According to PBE, La₃Si₂N₃O₄ in Immm, orthorhombic (+1.5% biaxial strain in the (001) plane) has a lattice parameter along the a axis of 3.696 Å, a unit-cell edge length b of 3.783 Å, a c-axis lattice parameter of 21.00 Å, a ρ_calc of 6.547 g/cc, an average distance from each atom to its closest neighbor of 2.111 Å and a shortest bond length from Si to its first coordination sphere of 1.770 Å.